DFT results

| crystal | symmetry | theory | result |
|---|---|---|---|
| VInF₃ | No. 148 | r2SCAN+U | density 4.20 g/cm³; energy above competing phases 37 meV/atom |
| PtBe₂S₃ | No. 115 | r2SCAN | density 5.40 g/cm³; energy above competing phases 15 meV/atom; cohesive energy 4.67 eV/atom |
| CdHgBaSb₂ | No. 62 | r2SCAN | density 7.20 g/cm³; energy above competing phases 35 meV/atom; cohesive energy 2.32 eV/atom; states at Fermi level 0.041 per eV per atom |
| NaClF₄ | No. 12 | r2SCAN | density 2.67 g/cm³; cohesive energy 2.46 eV/atom |
| CoNiTlSe₂ | No. 119 | r2SCAN+rVV10 | density 7.99 g/cm³; energy above competing phases 56 meV/atom; cohesive energy 3.82 eV/atom; states at Fermi level 0.43 per eV per atom |
| IrLi₂Sb | No. 216 | r2SCAN | density 9.06 g/cm³; energy above competing phases 72 meV/atom; cohesive energy 3.69 eV/atom; states at Fermi level 0.43 per eV per atom |
| Pt₂SrGe₂ | No. 139 | r2SCAN | density 10.30 g/cm³; cohesive energy 4.97 eV/atom; states at Fermi level 0.49 per eV per atom |
| Mn₂LaP₂ | No. 139 | r2SCAN | density 5.57 g/cm³; energy above competing phases 9 meV/atom; cohesive energy 4.48 eV/atom; states at Fermi level 0.45 per eV per atom |
| RuTiMn₂O₆ | No. 146 | r2SCAN+U | density 5.49 g/cm³; energy above competing phases 81 meV/atom; states at Fermi level 0.27 per eV per atom |
| Si2SbH7 | Pmn21 | r2SCAN+D4 | density 2.02 g/cm³; energy above competing phases 74 meV/atom |
| CuF₃ | No. 140 | r2SCAN | density 4.08 g/cm³; energy above competing phases 28 meV/atom; cohesive energy 3.27 eV/atom |
| CdKCs₂Cl₅ | No. 26 | r2SCAN+rVV10 | density 3.25 g/cm³; cohesive energy 3.18 eV/atom |